Calculations on the reaction O-[C4H12NSi]* + Ru(EtCp)(dmpd) → O-Ru(EtCp)* + [C4H12NSi]dmpd (Ru(EtCp)(dmpd) = (2,4-dimethylpentadienyl)(ethylcyclopentadienyl)ruthenium) at a full inhibitor layer of bis(dimethylamino)dimethylsilane (bound by SiMe2(NMe2)2 + H* → SiC4H12N* + C2H7N; 0.7 per nm²) on SiOCH model surface of methylated a-SiO2 (2.8 Si-CH3/nm², 1.4 OH/nm²) (1.45 nm² of surface per supercell) with HSE06-D3(BJ)//r2SCAN+rVV10 (remark: not checked against measurements; a higher saddle may lie on the way; one patch of a glass that a learned potential made; the slab may have a lower form) yield a transition-state level, with the zero of energy at the separated reactants of 2.66 eV and an activation barrier from the adsorbed state of 3.49 eV.